When RuCo2Ni2RhAl6 [Pmm2, no. 25] is calculated with DFT (PBEsol), the energy of mixing from RuCo2Ni3Al6 and RuCo2Rh3Al6 in the Pmm2 structure is 4.881 meV/atom, the Poisson's ratio (Hill average) is 0.276, the longitudinal speed of sound in a polycrystal is 6.865 km/s, the transverse speed of sound in a polycrystal is 3.816 km/s and the elastic Debye temperature is 551.0 K.